a tetragonal Hf$_5$Te$_4$(110)/TiO$_2$(100) (P4$_2$/mnm) junction was studied in r2SCAN+rVV10, where its shortest nearest-neighbor distance across the interface equals 2.00 angstrom and its interface dipole (ID) equals -1.99 eV.
amorphous ZrO$_2$ with a Sb$_3$Ag metal gate was studied in r2SCAN (remark: a learned potential made the glass), where its Φ$_m$,vac (separated metal slab) equals 4.422 eV and its work of separation W$_{sep}$ without relaxation equals 0.342 J m-2.
the GaN/amorphous SiZrO$_4$ interface was studied in r2SCAN (remark: a learned potential made the glass), where its density of the insulating layer equals 3.390 g/cm^3 and its electronic dielectric constant of the gate insulator equals 2.972.
a cubic PbSe(100)/cubic AgSbF$_6$(100) junction was studied in r2SCAN+rVV10, where its work of separation W$_{sep}$ equals 0.66 J m-2, its shortest nearest-neighbor distance across the interface equals 2.47 angstrom and its interface dipole (ID) equals -0.70 eV.
Within r2SCAN+rVV10, a bcc Cr(100)/InSe(0001) (P6$_3$/mmc) junction (remark: this method failed a lab check: work of separation) is found to have a work of separation W$_{sep}$ of 1.23 J m-2.
Within r2SCAN, ZrAg on AlGaN2(0001) is found to have an interfacial energy per unit area (γ$_{int}$) of 0.76 J m-2.
an orthorhombic TiSi(001) contact to thortveitite-type In$_2$Si$_2$O$_7$(110) was studied in r2SCAN+rVV10 with HSE06 band edges (remark: this method failed a lab check: a barrier's change between two metals on one substrate), where its n-type SBH equals 0.54 eV and its p-type SBH equals 4.23 eV.
bilayer InSiTe3 was studied in r2SCAN+rVV10, where its normal interface stiffness (K$_{nn}$) equals 39.6 GPa/nm, its tangential stiffness equals 12.7 GPa/nm and its vdW gap between facing atomic planes equals 3.434 angstrom.
Within r2SCAN+rVV10, a WC-type MoP(10$\bar{1}$0)/monoclinic Sc$_2$Si$_2$O$_7$(110) junction is found to have a shortest nearest-neighbor distance across the interface of 1.81 angstrom and an interface dipole (ID) of 0.80 eV.
an orthorhombic AuSn$_4$(010)/cubic LaP(100) junction was studied in r2SCAN+rVV10, where its shortest nearest-neighbor distance across the interface equals 2.42 angstrom and its interface dipole (ID) equals 0.94 eV.
a cubic NiAl(110)/cubic HfN(100) junction was studied in r2SCAN+rVV10, where its work of separation W$_{sep}$ equals 2.42 J m-2, its shortest nearest-neighbor distance across the interface equals 1.99 angstrom and its interfacial contact potential equals 2.74 eV.
the interface between Ag and GaP(110) was studied in r2SCAN with HSE06 band edges (remark: this method failed a lab check: a barrier's change between two contacts on one III–V crystal; this method failed a lab check: a barrier's change between two nitrides or other such compounds on Si or Ge), where its n-type SBH equals 1.40 eV and its p-type SBH equals 0.83 eV. In the lab, Ag on GaP shows a Schottky barrier for electrons of 1.2 eV (300 K, n-type).